Computed values

| crystal | space group | method | remark | ΔE<sub>mix</sub> vs. Cmmm MnPt<sub>3</sub>O<sub>6</sub> and Cmmm MnPd<sub>3</sub>O<sub>6</sub> [meV atom⁻¹] |
|---|---|---|---|---|
| Pt<sub>2</sub>PdMnO<sub>6</sub> | Cmmm | mBEEF | not the ground state; doubtful: it includes the strain energy of another functional's geometry | -37.61 |